Computed values

r²SCAN run on LaRhAgSn2 (P4/nmm) finished: average net Bader charge per La atom = 1.58 e, average net Bader charge per Rh atom = -1.16 e, average net Bader charge per Ag atom = -0.44 e, average net Bader charge per Sn atom = 0.01 e
r²SCAN run on In3Ga8Sn (P3m1) finished: density ρ = 6.72 g cm⁻³
r²SCAN run on aragonite-type BaCO3 finished: C11 = 53.7 GPa, C12 = 37.1 GPa, C13 = 41.2 GPa, C22 = 120 GPa, C23 = 52.2 GPa, C33 = 92.4 GPa
HSE06 run on TlSr2YCu2O7 (Pmm2) finished: theoretical minimum direct band gap = 2.99 eV, theoretical Eg (with SOC) = 2.16 eV